Relaxed structures from a DFT study of the etch step *ZrF2 + *O + HF(g) → *ZrF2-F + *O-H (HF splitting its H-F bond; once the site has reacted with 2 HF) on bare monoclinic ZrO2(-111)

They can include metastable forms and reference structures, such as a clean host or a free molecule. Learned potentials proposed many of the starting structures, and made any amorphous part.

A slab (FHO72Zr36), relaxed in r2SCAN+rVV10 with the first 36 atoms held:
110
Lattice="11.9703 0 0 -4.9808 11.1149 0 0 0 22.5" pbc="T T F"
O 8.003 3.232 6
O 2.352 6.937 6
O -3.298 10.642 6
O 10.682 0.442 6.446
O 5.031 4.147 6.446
O -0.619 7.852 6.446
O 4.436 0.532 6.537
O -1.214 4.237 6.537
O 5.106 7.942 6.537
O 8.232 0.659 6.927
Zr 9.528 2.347 6.899
O 2.582 4.364 6.927
Zr 3.877 6.052 6.899
O -3.069 8.069 6.927
Zr -1.773 9.757 6.899
O 1.8 2.027 7.142
O 8.12 5.732 7.142
O 2.47 9.437 7.142
Zr 3.832 2.599 7.155
Zr -1.819 6.304 7.155
Zr 4.501 10.009 7.155
Zr 6.307 0.128 7.431
Zr 0.589 0.353 7.428
Zr 0.657 3.833 7.431
Zr 6.909 4.058 7.428
Zr 6.976 7.538 7.431
Zr 1.258 7.763 7.428
O 5.876 2.143 7.948
O 0.226 5.848 7.948
O 6.546 9.553 7.948
O -0.562 2.257 8.149
O 5.758 5.962 8.149
O 0.108 9.667 8.149
O 8.593 3.098 8.498
O 2.943 6.803 8.498
O -2.708 10.508 8.498
O 3.767 2.927 9.138
O -1.878 6.653 9.137
O 4.446 10.359 9.138
O 6.688 0.213 9.522
O 1.042 3.917 9.51
O 7.363 7.625 9.513
O 0.242 0.299 9.737
O 6.559 4.003 9.731
O 0.912 7.722 9.743
Zr 5.544 2.069 10.05
Zr -0.11 5.778 10.047
Zr 6.213 9.478 10.05
O -1.397 4.178 10.213
O 4.928 7.878 10.211
O 4.261 0.466 10.274
Zr -0.273 2.289 10.287
Zr 6.044 5.99 10.288
Zr 0.383 9.711 10.357
Zr 8.618 3.606 10.517
Zr 2.969 7.298 10.488
Zr -2.684 11.008 10.527
O 9.742 1.72 10.591
O 4.081 5.426 10.573
O -1.576 9.133 10.593
Zr 8.458 0.138 10.748
Zr 2.795 3.833 10.751
Zr -2.854 7.533 10.755
O 1.779 1.881 11.076
O 8.096 5.584 11.061
O 2.472 9.293 11.063
O 7.299 1.978 11.296
O 1.645 5.695 11.287
O -4 9.396 11.305
O 4.577 2.98 11.651
O -1.076 6.67 11.659
O 5.238 10.353 11.665
O -0.27 2.783 12.307
O 6.044 6.453 12.317
O 0.418 10.072 12.408
O 3.241 7.352 12.635
O 8.889 3.625 12.661
O -2.388 11.049 12.716
O 8.111 0.028 12.84
O 2.449 3.774 12.829
O -3.225 7.425 12.833
Zr 2.166 9.165 13.256
Zr 1.406 1.842 13.374
Zr 7.666 2.038 13.38
Zr 7.754 5.521 13.377
Zr 2.022 5.763 13.376
Zr -3.612 9.443 13.385
Zr 4.506 3.321 13.631
Zr -1.146 7 13.645
Zr 5.182 10.7 13.65
O 0.216 0.15 13.654
O 6.549 3.844 13.704
O 5.727 1.502 13.846
O 0.104 5.217 13.844
O 0.927 7.565 13.769
Zr -1.203 3.548 13.905
Zr 5.145 7.237 13.92
O 6.431 8.927 13.883
Zr -0.633 11.032 14.061
O -1.739 8.963 14.197
O 9.536 1.636 14.269
O 3.281 1.84 14.301
O 3.895 5.376 14.266
O 3.984 9.133 14.345
O -2.343 5.448 14.357
O 0.312 2.66 14.805
O 6.664 6.36 14.81
O 1.214 10.126 14.864
H 1.149 9.871 15.787
F -1.037 10.918 15.956

A slab (FHO72Zr36), relaxed in r2SCAN+rVV10 with the first 36 atoms held:
110
Lattice="11.9703 0 0 -4.9808 11.1149 0 0 0 22.5" pbc="T T F"
O 8.003 3.232 6
O 2.352 6.937 6
O -3.298 10.642 6
O 10.682 0.442 6.446
O 5.031 4.147 6.446
O -0.619 7.852 6.446
O 4.436 0.532 6.537
O -1.214 4.237 6.537
O 5.106 7.942 6.537
O 8.232 0.659 6.927
Zr 9.528 2.347 6.899
O 2.582 4.364 6.927
Zr 3.877 6.052 6.899
O -3.069 8.069 6.927
Zr -1.773 9.757 6.899
O 1.8 2.027 7.142
O 8.12 5.732 7.142
O 2.47 9.437 7.142
Zr 3.832 2.599 7.155
Zr -1.819 6.304 7.155
Zr 4.501 10.009 7.155
Zr 6.307 0.128 7.431
Zr 0.589 0.353 7.428
Zr 0.657 3.833 7.431
Zr 6.909 4.058 7.428
Zr 6.976 7.538 7.431
Zr 1.258 7.763 7.428
O 5.876 2.143 7.948
O 0.226 5.848 7.948
O 6.546 9.553 7.948
O -0.562 2.257 8.149
O 5.758 5.962 8.149
O 0.108 9.667 8.149
O 8.593 3.098 8.498
O 2.943 6.803 8.498
O -2.708 10.508 8.498
O 3.767 2.972 9.144
O -1.876 6.653 9.141
O 4.452 10.373 9.136
O 6.689 0.218 9.511
O 1.054 3.919 9.519
O 7.365 7.619 9.511
O 0.249 0.309 9.745
O 6.569 4.02 9.733
O 0.904 7.704 9.741
Zr 6.213 9.479 10.049
Zr 5.511 2.091 10.083
Zr -0.096 5.76 10.053
O 4.241 0.467 10.192
O -1.398 4.176 10.193
O 4.917 7.89 10.196
Zr -0.26 2.303 10.292
Zr 6.03 6 10.291
Zr 0.394 9.71 10.279
Zr 8.626 3.59 10.491
Zr 2.955 7.317 10.499
Zr -2.683 11.019 10.523
O 9.752 1.722 10.605
O 4.091 5.45 10.616
O -1.565 9.127 10.598
Zr 8.444 0.129 10.744
Zr -2.84 7.546 10.747
Zr 2.849 3.812 10.826
O 2.44 9.314 11.041
O 1.784 1.896 11.104
O 8.098 5.586 11.081
O 7.314 1.985 11.282
O 1.652 5.672 11.319
O -4.012 9.376 11.298
O 4.56 2.941 11.679
O -1.097 6.631 11.677
O 5.23 10.339 11.675
O -0.238 2.836 12.312
O 6.086 6.536 12.328
O 0.403 10.216 12.297
O 8.923 3.661 12.64
O 3.242 7.401 12.62
O -2.411 11.022 12.646
O 8.105 0.057 12.842
O -3.204 7.445 12.859
O 2.503 3.772 12.969
Zr 7.821 5.476 13.251
Zr 1.447 1.831 13.384
Zr 7.664 2.069 13.355
Zr 2.011 5.8 13.392
Zr 2.071 9.283 13.355
Zr -3.634 9.458 13.379
O 0.21 0.156 13.641
O 6.566 3.897 13.563
O 0.869 7.595 13.619
Zr 5.177 10.725 13.648
Zr -1.153 7.011 13.657
O 5.762 1.52 13.841
Zr 5.011 7.31 13.828
Zr 4.516 3.291 13.907
Zr -1.17 3.545 13.92
O 0.095 5.259 13.949
O 6.432 8.909 13.94
Zr -0.54 10.966 13.904
O 9.553 1.66 14.243
O 3.856 5.584 14.303
O -1.76 9.053 14.268
O 3.965 9.173 14.333
O 3.284 1.654 14.369
O -2.378 5.449 14.354
O 0.33 2.64 14.811
O 0.995 10.076 14.796
O 6.586 6.276 14.906
H 6.263 5.541 15.449
F 4.986 3.56 15.776

A slab (F2H2O72Zr36), relaxed in r2SCAN+rVV10 with the first 36 atoms held:
112
Lattice="11.9703 0 0 -4.9808 11.1149 0 0 0 22.5" pbc="T T F"
O 8.003 3.232 6
O 2.352 6.937 6
O -3.298 10.642 6
O 10.682 0.442 6.446
O 5.031 4.147 6.446
O -0.619 7.852 6.446
O 4.436 0.532 6.537
O -1.214 4.237 6.537
O 5.106 7.942 6.537
O 8.232 0.659 6.927
Zr 9.528 2.347 6.899
O 2.582 4.364 6.927
Zr 3.877 6.052 6.899
O -3.069 8.069 6.927
Zr -1.773 9.757 6.899
O 1.8 2.027 7.142
O 8.12 5.732 7.142
O 2.47 9.437 7.142
Zr 3.832 2.599 7.155
Zr -1.819 6.304 7.155
Zr 4.501 10.009 7.155
Zr 6.307 0.128 7.431
Zr 0.589 0.353 7.428
Zr 0.657 3.833 7.431
Zr 6.909 4.058 7.428
Zr 6.976 7.538 7.431
Zr 1.258 7.763 7.428
O 5.876 2.143 7.948
O 0.226 5.848 7.948
O 6.546 9.553 7.948
O -0.562 2.257 8.149
O 5.758 5.962 8.149
O 0.108 9.667 8.149
O 8.593 3.098 8.498
O 2.943 6.803 8.498
O -2.708 10.508 8.498
O 3.76 2.944 9.143
O -1.887 6.647 9.133
O 4.441 10.349 9.138
O 6.694 0.203 9.513
O 1.041 3.9 9.518
O 7.355 7.628 9.509
O 0.259 0.316 9.731
O 6.558 4.014 9.731
O 0.908 7.712 9.743
Zr 5.538 2.071 10.028
Zr 6.203 9.472 10.044
Zr -0.084 5.769 10.064
O 4.266 0.461 10.227
O 4.924 7.883 10.248
Zr -0.29 2.287 10.289
O -1.388 4.175 10.252
Zr 6.037 6.01 10.316
Zr 0.403 9.686 10.3
Zr 8.604 3.621 10.501
Zr -2.67 11.005 10.492
O 9.723 1.727 10.565
O 4.094 5.411 10.576
Zr 2.947 7.273 10.555
O -1.566 9.136 10.589
Zr 8.446 0.126 10.748
Zr -2.86 7.531 10.741
Zr 2.783 3.879 10.797
O 1.793 1.892 11.113
O 8.073 5.605 11.086
O 2.467 9.278 11.103
O 7.297 1.994 11.284
O 1.636 5.674 11.306
O -4.003 9.396 11.291
O 4.572 2.932 11.645
O -1.118 6.675 11.632
O 5.277 10.419 11.645
O 0.422 10.131 12.338
O -0.282 2.655 12.355
O 6.008 6.473 12.365
O 8.934 3.623 12.625
O -2.398 11.049 12.636
O 3.288 7.254 12.671
O 8.124 0.069 12.834
O 2.507 3.771 12.913
O -3.203 7.465 12.859
Zr 1.524 1.783 13.277
Zr 7.716 2.049 13.361
Zr 7.657 5.588 13.426
Zr 2.132 9.189 13.414
Zr -3.616 9.476 13.368
Zr 4.583 3.14 13.608
Zr -1.175 6.977 13.606
O 0.837 7.548 13.64
Zr 5.22 10.791 13.612
O 6.595 3.817 13.706
O 0.007 5.188 13.652
Zr 2.012 5.788 13.692
O 0.288 0.21 13.766
O 5.796 1.451 13.849
Zr -1.277 3.594 13.823
O 6.429 8.979 13.835
Zr -0.502 10.862 13.936
Zr 5.064 7.369 13.979
O 9.582 1.7 14.283
O 4.225 5.124 14.342
O -1.753 9.071 14.27
O 4.038 9.307 14.29
O 3.325 1.662 14.359
O -2.382 5.437 14.356
O 1.036 10.024 14.833
O 0.399 2.75 14.886
O 6.636 6.455 14.85
F 3.141 7.121 15.125
H 0.936 3.456 15.31
H 4.037 5.191 15.289
F 1.874 4.864 15.481
